First-principles data

[HSE06] CdAgCuGeTe4 (I-4): mh* (harmonic average over directions) = 0.172 m0, energy of mixing ΔE_mix (reference states: Cu2CdGeTe4 and Ag2CdGeTe4, both in space group I-42m) = 1.073 meV/atom
[SCAN] Cu2RhTa (I4/mmm): density of electronic states g(E) within roughly 0.2 eV on either side of the Fermi level = 0.535 states/eV per atom, mean carrier speed at the Fermi energy = 4.159 10⁵ m/s
[r²SCAN] Au4PtNi3 (R-3m): net spin moment = 0.31 μ_B/atom
[vdW-DF3-opt1] Ta4WRe (P4/mmm): density of electronic states g(E) within roughly 0.2 eV on either side of the Fermi level = 0.661 states/eV per atom
[r²SCAN] AuCoFe3Ti (R3m) (remark: doubtful): mean atomic volume = 13.2 Å³ per atom
[HSE06] Ni2TaSi2 (I4/mmm), 10 GPa: lowest zone-center optical phonon frequency (negative if imaginary) = 152.4 cm⁻¹
[r²SCAN] AlBP2 (P-4m2), -0.5% uniaxial strain along [110]: average strain perpendicular to the loading direction = 0.137 %
[HSE06] Hg4STe3 (R3m), lattice fixed to that of Cd4STe3: theoretical bandgap = 0.00 eV
[HSE06] CsKWO2F4 (Cm) (remark: doubtful: it includes the strain energy of another functional's geometry): energy of mixing ΔE_mix (reference states: Cs2WO2F4 and K2WO2F4, both in space group C2/m) = 6.536 meV/atom
[MACE-MPA-0+D3(BJ) (machine-learned potential)] TiHf3N4Br4 (Pm): GH = 18.02 GPa, E_Hill = 49.01 GPa, Γ-point frequency of the computational cell's topmost phonon branch = 679.1 cm⁻¹, energy of mixing ΔE_mix (reference states: TiNBr and HfNBr, both in space group R-3m) = 0.547 meV/atom, Poisson's ratio (Voigt–Reuss–Hill average) = 0.359
[r²SCAN+rVV10] AlGa4P4As (I-4m2) (remark: doubtful): electron effective mass = 0.35 m0
[WC] InN, strained +4.5% in shear between [1-100] and [0001]: theoretical bandgap = 0.00 eV; vs measured: unstrained InN (P63mc): band gap 0.7 eV (300 K, direct)
[PET-OMat-S (machine-learned potential)] Zn3MgS2Te2 (R3m): GH = 19.37 GPa, E_Hill = 51.08 GPa, single-crystal elastic constant C11 = 76.97 GPa, single-crystal elastic constant C12 = 30.16 GPa, single-crystal elastic constant C13 = 27.73 GPa, single-crystal elastic constant C33 = 99.56 GPa
[SCAN] Al3Ru4W (Pmmm): density of electronic states g(E) within roughly 0.2 eV on either side of the Fermi level = 0.381 states/eV per atom
[r²SCAN] Ga2Ir2Gd (I4/mmm): E_form = -0.78 eV atom⁻¹
[GGA-PBEsol] ZnHg2SnS4 (I-42m): static k value = 19.3
[HSE06] ZrV2Mo3 (Cmmm), on the lattice of TiV2Mo3: theoretical bandgap = 0.00 eV
[vdW-DF-C09] MgYAu2Zn2 (P-3m1): E_form = -0.57 eV atom⁻¹
[r²SCAN] YNaSSe (R3m): mh* (harmonic average over directions) = 0.573 m0
[optB88-vdW] Mg2Cd3ZnTe6 (P-4m2) (remark: doubtful: it includes the strain energy of another functional's geometry): E_form = -0.59 eV atom⁻¹
[SCAN] NiP2 (P2_1/c) (remark: doubtful: it includes the strain energy of another functional's geometry): energy difference ΔE vs. the pyrite-type (Pa-3) polymorph = 114.6 meV/atom
[GGA-PBEsol] GaRh2V (P4/mmm): lowest zone-center optical phonon frequency (negative if imaginary) = 116.0 cm⁻¹
[PET-OMAD-S (machine-learned potential)] In3P2As (Pmn2_1) (remark: without LO-TO splitting): top zone-centre optical mode = 330 cm⁻¹
[r²SCAN] AlInPSb (R3m) (remark: without LO-TO splitting): top zone-centre optical mode = 353 cm⁻¹